First-principles data

Calculations on Te_In× (6-fold site) in In2Sb2SeTe5 (space group Cm, no. 8) (relative to the pure elements, supercell of 30 atoms) with r2SCAN+D3(BJ) yield a formation energy of 1.4 eV.
Calculations on V_F× (4-fold site) in Ag3FeF7 (space group Cmmm, no. 65) (relative to the pure elements, supercell of 33 atoms) with r2SCAN+rVV10 (remark: not the ground state) yield a formation energy of 2.2 eV.